Simulation summary

VTeSe4 (space group P-1) / r2SCAN+D3(BJ) / V/N 24 Å³/atom
ordered Sn0.125Ge0.875Se0.125Te0.875 (space group P1), antimony atom occupying a germanium lattice site (site 4 of 7), 1 out of 14 / hybrid DFT (HSE06) / computed largest E_g near the Fermi energy 0.290 eV / computed energy gap between occupied and unoccupied states 0.000 eV
TiCu2Al (space group Fm-3m), nickel atom occupying a copper lattice site, 1 out of 16 / r2SCAN+rVV10 / ΔE_sub -0.7 eV
Ti2PtPdGa2 (space group P-6m2) / DFT (PBEsol) / E_f -0.8 eV/atom
CaB2S4 (space group Cc), neutral sulfur vacancy (site 2 of 4), 42-atom supercell / hybrid DFT (HSE06) / mean outward displacement of first-shell atoms from the defect site -0.423 Å / maximum host-atom displacement 1.058 Å
ScNi2 (space group Fd-3m), yttrium atom occupying a scandium lattice site, 1 out of 8 / MACE-MPA-0 (machine-learned potential) / ΔE_sub 0.4 eV
Cs2MoOBr5 (space group I4mm), (1 0 0) slab, d_slab = 15.0 Å / HISS / ionization potential 7.4 eV
BaTiAsPO8 (space group P3) / HSE12s / onset of the high-absorption region (α ≥ 10/μm) 5.130 eV / reflectance (589 nm) 8.623 % / n at 589 nm 1.831 / extinction coefficient k at 589 nm 0.000 / n at 193 nm 1.540 / extinction coefficient k at 193 nm 0.458